Computed values

r2SCAN+rVV10 run on YPuBr6 (C2) finished: nearest neighbours (Y–Br) = 2.79 Å, nearest neighbours (Pu–Br) = 2.87 Å
r2SCAN+rVV10 run on KAgMgCl4 (potassium silver magnesium chloride) (P2_1/m, monoclinic) finished: nearest neighbours (Mg–Cl) = 2.31 Å, nearest neighbours (Ag–Cl) = 2.59 Å, nearest neighbours (K–Cl) = 3.05 Å
r2SCAN+U+rVV10 run on Cs4NaMn3Br12 (Im-3m) finished: nearest neighbours (Mn–Br) = 2.55 Å, nearest neighbours (Na–Br) = 2.85 Å, nearest neighbours (Cs–Br) = 3.81 Å
DFT-r2SCAN run on Mn3SeS3 (I-43m, cubic) finished: nearest neighbours (Mn–S) = 2.45 Å, nearest neighbours (Mn–Se) = 2.50 Å
DFT-r2SCAN run on intermetallic Nb6MoRu (I4/mmm, tetragonal) finished: nearest neighbours (Nb–Mo) = 2.78 Å, nearest neighbours (Nb–Ru) = 2.78 Å, nearest neighbours (Nb–Nb) = 2.83 Å
DFT-r2SCAN run on intermetallic Sc2TiCo2 (C2/c, monoclinic) finished: nearest neighbours (Co–Co) = 2.26 Å, nearest neighbours (Ti–Co) = 2.37 Å, nearest neighbours (Sc–Co) = 2.74 Å
DFT-r2SCAN run on intermetallic La3Mg (I4/mmm, tetragonal) finished: nearest neighbours (La–La) = 3.58 Å, nearest neighbours (La–Mg) = 3.58 Å
DFT-r2SCAN run on Pd3PtCu (P21/m) finished: nearest neighbours (Pd–Pt) = 2.66 Å, nearest neighbours (Pd–Cu) = 2.69 Å, nearest neighbours (Pd–Pd) = 2.69 Å
r2SCAN+rVV10 run on C9H6Br3F6N3O4S2 (P-1, triclinic) finished: nearest neighbours (C–H) = 1.07 Å, nearest neighbours (C–C) = 1.20 Å, nearest neighbours (C–F) = 1.33 Å, nearest neighbours (C–N) = 1.34 Å, nearest neighbours (O–S) = 1.44 Å, nearest neighbours (N–S) = 1.59 Å
DFT-r2SCAN run on intermetallic Mn2Pd5In (Pbam, orthorhombic) finished: nearest neighbours (Mn–Pd) = 2.68 Å, nearest neighbours (Pd–In) = 2.69 Å
r2SCAN+U run on LiVHP2O7 (P-1, triclinic) finished: nearest neighbours (H–O) = 1.03 Å, nearest neighbours (P–O) = 1.49 Å, nearest neighbours (Li–O) = 1.97 Å, nearest neighbours (V–O) = 2.10 Å
DFT-r2SCAN run on LaMgON (Pmc2_1, orthorhombic) finished: nearest neighbours (Mg–O) = 1.99 Å, nearest neighbours (Mg–N) = 2.17 Å, nearest neighbours (La–O) = 2.33 Å
DFT-r2SCAN run on intermetallic Ru3Ir (P6_3/mmc, hexagonal) finished: nearest neighbours (Ru–Ru) = 2.65 Å, nearest neighbours (Ru–Ir) = 2.66 Å
r2SCAN+rVV10 run on RbTlBr2Cl (I4/mcm, tetragonal) finished: nearest neighbours (Tl–Cl) = 2.76 Å, nearest neighbours (Tl–Br) = 2.88 Å, nearest neighbours (Rb–Br) = 3.52 Å
DFT-r2SCAN run on intermetallic Pt2Zn (C2/m, monoclinic) finished: nearest neighbours (Pt–Zn) = 2.66 Å, nearest neighbours (Pt–Pt) = 2.71 Å
DFT-r2SCAN run on Pt19Ge12 (platinum germanide) (C2, monoclinic) finished: nearest neighbours (Pt–Ge) = 2.38 Å